compound; space group; theory; result
GaZnTi4C2; P-6m2; r²SCAN; "minimum titanium–carbon bond distance d_min 2.11 Å; minimum titanium–gallium bond distance d_min 2.82 Å; minimum titanium–zinc bond distance d_min 2.86 Å"
HgLaCsTe3; Cmcm; r2SCAN+rVV10; "minimum mercury–tellurium bond distance d_min 2.81 Å; minimum lanthanum–tellurium bond distance d_min 3.22 Å; minimum cesium–tellurium bond distance d_min 3.81 Å"
AlZn3Cu4Ca2; P-4m2; r²SCAN; "minimum copper–zinc bond distance d_min 2.44 Å; minimum copper–aluminum bond distance d_min 2.50 Å; minimum calcium–copper bond distance d_min 3.11 Å"
SrAgSb; P21/m; r2SCAN+rVV10; "minimum silver–antimony bond distance d_min 2.86 Å; minimum strontium–antimony bond distance d_min 3.29 Å"
AgIBr4; C2/c; r2SCAN+rVV10; "minimum silver–bromine bond distance d_min 2.69 Å; minimum iodine–bromine bond distance d_min 2.71 Å"
Cd2AsBr; I-42d; r2SCAN+rVV10; "minimum cadmium–arsenic bond distance d_min 2.55 Å; minimum cadmium–bromine bond distance d_min 2.90 Å"
PuMnBa3S6; R-3c; r2SCAN+rVV10; "minimum manganese–sulfur bond distance d_min 2.56 Å; minimum plutonium–sulfur bond distance d_min 2.73 Å; minimum barium–sulfur bond distance d_min 3.16 Å"
YLaTe6; Amm2; r2SCAN+rVV10; "minimum Te–Te interatomic distance 3.09 Å; minimum yttrium–tellurium bond distance d_min 3.21 Å; minimum lanthanum–tellurium bond distance d_min 3.24 Å"
MnSc2Se2S2; Cm; r²SCAN; "minimum manganese–sulfur bond distance d_min 2.51 Å; minimum scandium–sulfur bond distance d_min 2.53 Å; minimum scandium–selenium bond distance d_min 2.63 Å"
FeRuRhGa; F-43m; r²SCAN; "minimum iron–ruthenium bond distance d_min 2.59 Å; minimum rhodium–gallium bond distance d_min 2.59 Å; minimum ruthenium–gallium bond distance d_min 2.59 Å"
SrScP2O8; C2/m; r²SCAN; "minimum phosphorus–oxygen bond distance d_min 1.52 Å; minimum scandium–oxygen bond distance d_min 2.03 Å; minimum strontium–oxygen bond distance d_min 2.57 Å"
Ca3Au2Zn3; Cmcm; r²SCAN; "minimum gold–zinc bond distance d_min 2.61 Å; minimum calcium–zinc bond distance d_min 3.10 Å"
TlCoCl3 (thallium cobalt trichloride); P63/mmc; r2SCAN+U; "minimum cobalt–chlorine bond distance d_min 2.45 Å; minimum thallium–chlorine bond distance d_min 3.47 Å"
TiCo4Pt; F-43m; r²SCAN; "minimum Co–Co interatomic distance 2.35 Å; minimum cobalt–platinum bond distance d_min 2.76 Å; minimum titanium–cobalt bond distance d_min 2.76 Å"
ScAc2Rb3S6; C2/m; r2SCAN+rVV10; "minimum scandium–sulfur bond distance d_min 2.68 Å; minimum actinium–sulfur bond distance d_min 2.98 Å; minimum rubidium–sulfur bond distance d_min 3.28 Å"
Ru2Y3; I4/mmm; r2SCAN+rVV10; minimum yttrium–ruthenium bond distance d_min 2.86 Å
MgTiPtCu; F-43m; r²SCAN; "minimum magnesium–copper bond distance d_min 2.69 Å; minimum titanium–platinum bond distance d_min 2.69 Å"
PtHoAs; P63/mmc; r²SCAN; "minimum platinum–arsenic bond distance d_min 2.48 Å; minimum holmium–platinum bond distance d_min 3.00 Å; minimum holmium–arsenic bond distance d_min 3.02 Å"
Ga6Fe6Dy; Immm; r²SCAN; "minimum Fe–Fe interatomic distance 2.49 Å; minimum iron–gallium bond distance d_min 2.53 Å; minimum dysprosium–gallium bond distance d_min 2.85 Å"
FeI3Br4; Imm2; r2SCAN+U+rVV10; "minimum iron–bromine bond distance d_min 2.31 Å; minimum I–I interatomic distance 2.76 Å"
InCu2La; Pmma; r²SCAN; "minimum Cu–Cu interatomic distance 2.60 Å; minimum copper–indium bond distance d_min 2.73 Å; minimum lanthanum–copper bond distance d_min 2.88 Å"
Zr4WC5; R-3m; r²SCAN; "minimum tungsten–carbon bond distance d_min 2.23 Å; minimum zirconium–carbon bond distance d_min 2.33 Å"
Hg2LuGd; P4/mmm; r²SCAN; "minimum lutetium–mercury bond distance d_min 3.10 Å; minimum gadolinium–mercury bond distance d_min 3.27 Å"
ordered Ba0.5Sr0.5CuO2; Amm2; r²SCAN; "minimum copper–oxygen bond distance d_min 1.87 Å; minimum strontium–oxygen bond distance d_min 2.57 Å; minimum barium–oxygen bond distance d_min 2.58 Å"